Calculated properties

compound	space group	theory	total magnetic moment per atom [μ_B/atom]
tetragonal Na2SrTa2O7	I4/mmm	PBE0	0.00
Hg2TaOF5	P-1	r²SCAN+D4	0.00
hexagonal Zr2B2C	P63/mmc	DFT-r2SCAN	0.00
orthorhombic Zr6OsPb2	Cmcm	DFT-r2SCAN	0.00
rhombohedral CsRhS2	R-3m	DFT-r2SCAN	0.00
rhombohedral Ag2TaVO6	R3	DFT-r2SCAN	0.00
trigonal PtHf2Se6	P-3m1	r²SCAN+D4	0.00
hexagonal NbAlB4	P6/mmm	DFT-r2SCAN	0.00
hexagonal HfZrAu2Ga2	P-6m2	DFT-r2SCAN	0.00
cubic Li2PdAs	F-43m	DFT-r2SCAN	0.00
Li2FeIO6	R-3	r²SCANh	0.00
monoclinic Na3InAl2F12	C2	DFT-r2SCAN	0.00